| Compound | Space group | Case | Method | Substitution energy E_sub [eV] |
|---|---|---|---|---|
| In2Ga3As5 | Cm | Cd atom occupying an In lattice site (CdIn) (site 2 of 2), 1/6 substitution | PBEsol | 0.66 |
| GaAlAs2 | P-4m2 | Si atom occupying an Al lattice site (SiAl), 1-in-8 doping, with +2% equibiaxial strain parallel to (001) | PBE | 1.76 |